Computed values

Q: What does DFT (PBEsol) give for KCsH2I4 (I422) (pressure: 0.5 GPa) (remark: without LO-TO splitting)?
A: The highest Γ-point phonon frequency is 921 cm-1.

Task: estimate the rVV10 result for Tl3Ga3SeS2Te3 (P1) (at 1 GPa) (remark: without LO-TO splitting).
Answer: highest Γ-point phonon frequency 314 cm-1